When amorphous Hf53Ti19Ge17Zr11 oxide is calculated with DFT-r2SCAN (remark: a learned potential made the glass), the static dielectric constant ε_0 is 18.4. When 51.8ZrO2·20.5Ta2O5·27.7HfO2 glass is calculated with r2SCAN+rVV10 (remark: a learned potential made the glass), the mass density is 7.179 g/cm³, the Young's modulus (Y) is 121 GPa, the mean cation coordination number is 6.25, the average bond length d_avg is 2.080 Å and the ΔE_f is -3.44 eV per atom. We ran r2SCAN with HSE06's shift on 67.5ZnO·32.5Ga2O3 glass (remark: a learned potential made the glass) and found that its index of refraction (n) for 633 nm light is 1.944. We ran r2SCAN with HSE06's shift on Ge50Si13Se37 glass (remark: a learned potential made the glass; this method failed a lab check: Tauc gap, between like materials) and found that its calculated Tauc gap energy E_T is 0.826 eV. We ran DFT-r2SCAN on glassy Co55Hf18Sc5B22 (remark: a learned potential made the glass) and found that its mass density is 9.709 g/cm³, its mean coordination is 11.8, its average bond length d_avg is 2.549 Å and its ΔE_f is -0.210 eV per atom. We ran r2SCAN with HSE06's shift on 25.4In2O3·46.2ZnO·17.7Al2O3·10.8Ga2O3 glass (remark: a learned potential made the glass) and found that its index of refraction (n) for 633 nm light is 1.934. When Si80N20 glass (at.%, ρ = 2.248 g/cm³) is calculated with r2SCAN+rVV10 (remark: a learned potential made the glass), the Young's modulus (Y) is 119 GPa, the mean coordination is 3.74, the average bond length d_avg is 2.193 Å, the ΔE_f is -0.0898 eV per atom and the hydrostatic pressure is -4.1 GPa. When 54B2O3·46Al2O3 glass is calculated with r2SCAN+rVV10 (remark: a learned potential made the glass), the mass density is 2.422 g/cm³, the Young's modulus (Y) is 73.3 GPa, the mean cation coordination number is 3.70, the average bond length d_avg is 1.610 Å and the ΔE_f is -2.81 eV per atom. We ran r2SCAN+rVV10 on Ge20P14Te59S7 glass (remark: a learned potential made the glass) and found that its mass density is 4.968 g/cm³, its Young's modulus (Y) is 21.7 GPa, its mean coordination is 2.59, its average bond length d_avg is 2.578 Å and its ΔE_f is 0.0648 eV per atom. When amorphous Ge33As7Se60 is calculated with a learned potential, the mass density is 4.247 g/cm³, the atomic number density is 33.39 atoms/nm³ and the mean coordination number ⟨r⟩ is 2.744. When amorphous Hf54La46 oxynitride with 14% N is calculated with r2SCAN+rVV10 (remark: a learned potential made the glass), the mass density is 7.939 g/cm³, the Young's modulus (Y) is 107 GPa, the mean cation coordination number is 6.33, the average bond length d_avg is 2.302 Å and the ΔE_f is -3.44 eV per atom. We ran r2SCAN+rVV10 on Sb40Se60 glass (remark: a learned potential made the glass) and found that its mass density is 5.209 g/cm³, its Young's modulus (Y) is 18.2 GPa, its mean coordination is 2.54 and its ΔE_f is -0.195 eV per atom.